ωB97M-V//ωB97X-D3(BJ) run on unimolecular decomposition Ge(SiCl3)Cl3⁻ → SiCl3 + GeCl3⁻ in vacuum (remark: not checked against measurements) finished: ΔE_diss(0 K) = 0.91 eV